Computed values

NbB2 (P6/mmm), vacancy-mediated Mg diffusion, substitutional on the Nb site, paired with V_Nb by PBEsol on r²SCAN geometries (remark: the same calculation in r2SCAN missed its lab check) => E_a for diffusion at constant c_v 6.49 eV
protolytic elimination of HI from Ta(NH2)2I3 + NH3 to form Ta(NH2)3I2 in the gas phase by transition-state theory with Eckart tunneling on ωB97M-V//ωB97X-D3(BJ) (remark: this method missed its lab check on rates) => decadic logarithm of the reaction rate constant in cm³ per molecule per second at 100 °C in the high-pressure limit -17.0, decadic logarithm of the reaction rate constant in cm³ per molecule per second at 200 °C in the high-pressure limit -16.3, decadic logarithm of the reaction rate constant in cm³ per molecule per second at 300 °C in the high-pressure limit -15.8, decadic logarithm of the reaction rate constant in cm³ per molecule per second at 400 °C in the high-pressure limit -15.4
reaction MoO2Cl2* → MoOCl2* + O* on Si-terminated tetragonal MoSi2(112) precovered with 6.5 CH3 per nm², cell cross-section 1.24 nm^2 by r²SCAN+rVV10//rev-vdW-DF2 (remark: the same calculation in rev-vdW-DF2 missed its lab check on clean surfaces' barriers; the layer has a lower arrangement that the search missed; the surface itself rearranges; the layer rearranges into a higher form than its reference, and a lower one may exist; may include a further rebuilding of the surface) => transition-state level on the energy profile, with the gas-phase reactant as zero -2.42 eV, E_TS(covered) − E_TS(clean), both relative to the gas phase 0.66 eV
non-crystalline In–Ga–Zn oxide with [In]:[Ga]:[Zn] = 1:3:2, Ga atom (bonded to 4 O; 2.64 Å from the defect) at an O vacancy (charge +2; the missing O was bonded to 2 Ga and 1 Zn; nearest metals Ga at 1.9 Å, Zn at 2.1 Å, Ga at 2.6 Å, Ga at 3.2 Å and Zn at 3.3 Å) by DFT-r2SCAN (remark: such values missed their lab check; a learned potential made the glass) => ⁷¹Ga quadrupole coupling C_Q (eQV_zz/h) -14.8 MHz, EFG tensor asymmetry 0.63
layered hexagonal (held flat) AlN with Be on 8.33% of the cation sites and Sn on 8.33% of the cation sites, stress-free, one quasi-random Al40Be4Sn4N48 cell by r²SCAN+rVV10 => unit-cell volume per cation site 19.97 Å^3, ratio of lattice constants c/a 1.302
OH-terminated m-HfO2(-111) (terminal OH: 2.3 nm⁻², bridging OH: 2.3 nm⁻²), O atom (in AlClHO; bonded to H and Al, and to Hf of the surface) of the adsorbed product of the step O-AlMeCl* + H2O → O-AlCl(OH)* + CH4 (earlier: AlMe2Cl monomer binds at O-H and loses Me as CH4), areal coverage of 0.76 per square nanometer by r²SCAN ΔSCF on r²SCAN+rVV10 geometries (remark: not checked against measurements; the product may have lower forms) => O 1s CLS relative to O coordinated to 2 H in an isolated H2O molecule -2.29 eV, initial-state contribution to the O 1s core-level shift relative to O bonded to 2 H in gas-phase H2O 0.48 eV, electronic relaxation part of the oxygen 1s XPS shift, referenced to O attached to 2 H in H2O vapour -2.77 eV
gaseous ZrCl4(NCMe), name: (acetonitrile)tetrachlorozirconium by CCSD(T)//ωB97X-D3(BJ) (remark: not checked against measurements; the ion may have a lower form) => adiabatic EA with rearrangement of the anion 1.36 eV
Rh (Fm-3m), cleavage through a sheet of Te on Rh sites in the (111) plane, 4.0 Te atoms/nm² (1 per 4 primitive surface cells), charge-neutral supercell, cleaved between atomic layers 2.19 Å apart by PBEsol on rescaled r²SCAN geometries (remark: not checked against measurements) => relaxed work of separation W_sep (both surfaces combined) 3.68 J m⁻²
an In vacancy near the interface of Al2O3 on In-terminated InP(001), 1.2 Å into the InP from interface 1, the upper cation-terminated (001) face of InP against Al2O3, at a site bonded to 2 O + 2 P by DFT-r2SCAN (remark: one site in one model; a metastable level in HSE06; the defect moves or rebonds away from this site; the same calculation in HSE06 missed its lab check) => E(0/-1) − E_V, with E_V of InP 0.70 eV
amorphous In-Ga-Zn oxide (In:Ga:Zn = 2:1:1), O atom (bonded to 2 In and 1 Zn; to 3 In and 1 Zn without the defect; 2.78 Å from the defect) at an O vacancy with one H 3.4 Å away (charge -1; as H on metal; the missing O was bonded to 3 In and 1 Zn; the metals nearest to the vacant site are Ga at 1.6 Å, In at 1.7 Å, In at 2.4 Å, Zn at 3.0 Å and In at 3.6 Å) by HSE06 on r²SCAN geometries (remark: such values missed their lab check; a learned potential made the glass; metals trap two of the electrons, and in HSE06 such forms are almost never as stable as charge +1) => nuclear quadrupole coupling constant C_Q of ¹⁷O 4.94 MHz
isolated Al adatom on a 1T-HfSe2 monolayer by transition-state theory on r²SCAN+rVV10 (remark: this method missed its lab check on barriers; may depend on the cell and k-mesh; only a scale, as the barrier is under 3 kT) => single-path hopping rate in the most favourable direction at 400 °C 1.6e+11 s⁻¹
gaseous Zr(NMe2)3(OSiH3), name: tris(dimethylamido)(siloxo)zirconium by ωB97M-V//ωB97X-D3(BJ) => ΔE for cation relaxation from the neutral equilibrium structure -0.88 eV